Simulation summary

[HSE06] La₂CdZnBi₂O₂ (P4̄m2): calculated Eg^dir = 0.985 eV, hole effective mass mh* harmonically averaged over directions = 0.229 m0
[PET-OMat-S (machine-learned potential)] LuBiC₃N₆ (R3), biaxially strained by -1% in the (0001) plane: cell volume per atom = 16 Å³/atom
[HSE06] Hg3STe2 (C2), C2 order with 48% unlike pairs: crystal density = 7.423 g/cm³, mean distance to the closest neighbouring atom = 2.521 Å, length of lattice vector a = 21.81 Å, b-axis length = 4.749 Å, cell length c = 8.210 Å, lattice angle β of the conventional cell = 110.7 degrees
[HSE06+D3] C₅H₁₀N₁₀O₂ (P1̄): calculated bandgap energy = 4.7 eV
[rev-vdW-DF2] VNbO₅ (P4/nmm), under uniaxial strain of -0.75% in the [100] direction (remark: doubtful): effective mass of electrons = 1.52 m0
[HSE06] Sn2Ge2SeTe3 (Pm), +1.6% uniaxial strain along [010]: calculated bandgap energy = 0.7 eV
[r2SCAN+D3(BJ)] Hf₂Pt₂S₆TeSe (P1) (remark: doubtful): effective mass of electrons = 0.38 m0
[SG4] CuAg₆Sb₂ (P6̄2m): E_form = 0.1 eV atom⁻¹
[r²SCAN] Sc₄TeSe₅ (C2), under uniaxial strain of +3.6% in the [100] direction: calculated Eg^dir = 1.280 eV
[mTASK] antifluorite Mg₂Ge, ε = +2% along [001], all other strain components zero: energy at which optical absorption first reaches 10 per micrometre = 3.172 eV, 589 nm reflectivity = 29.17 %, real part of the complex refractive index at 589 nm = 3.349, 589 nm extinction coefficient = 0.000, real part of the complex refractive index at 193 nm = 0.957, 193 nm extinction coefficient = 2.550; vs measured: unstrained Mg2Ge (Fm-3m): refractive index = 3.73
[PET-OMat-S (machine-learned potential)] Rh₅Ni (P4/mmm) (remark: without LO-TO splitting): highest optical phonon frequency at Γ = 244 cm^-1
[rVV10] C₂H₇N₃O₂ (P1̄), biaxially strained by +2.4% in the (010) plane: effective mass of electrons = 3.36 m0
[rVV10] CoPt₅Zn₄ (P4/mmm): incompressibility = 173 GPa
[HSE06] Gd₄PtHg₂Ga (Pmmm): cell volume per atom = 25 Å³/atom
[r²SCAN] LaMnIn5 (P4/mmm), +0.5% biaxial strain in the (100) plane (remark: doubtful): cell volume per atom = 25 Å³/atom
[HSEsol] C₈H₈ClNO₆ (P1̄), P = 6 GPa: calculated Eg^dir = 3.711 eV
[HSE06] CaLaMg₄Cu₄ (P1̄), in the CaScMg₄Cu₄ lattice: calculated bandgap energy = 0.0 eV
[LDA] Cs₃RbOI₂ (Immm), ε_biax = +2% in the (001) plane, all other strains zero: calculated Eg^dir = 0.803 eV
[r²SCAN] Ta2SnO6 (C2/c) (remark: doubtful): effective mass of electrons = 1.67 m0
[OFR2] gamma′-Ni₃Al, biaxially strained by -2% in the (001) plane: net spin moment = 0.2 μB/atom; vs measured: unstrained Ni3Al (Pm-3m): saturation moment per atom = 0.0563 μB (magnetization measurement)
[PBEsol] CoCu₂Ti₄ (R3̄m), in the CoCu₂Al₄ lattice: average DOS within approximately ±0.2 eV of the Fermi level = 1.162 states/eV per atom
[MS1] HfZr₂GeS₈ (C222): hole effective mass mh* harmonically averaged over directions = 0.967 m0
[r²SCAN] V4MoSi3 (Cmmm), at 2 GPa: average DOS within approximately ±0.2 eV of the Fermi level = 0.731 states/eV per atom
[r²SCAN] Y₄GeBiSe₂ (Imma), Imma-ordered, unlike-pair fraction 62%: crystal density = 6.204 g/cm³, mean distance to the closest neighbouring atom = 2.938 Å, length of lattice vector a = 8.429 Å, b-axis length = 11.95 Å, cell length c = 8.452 Å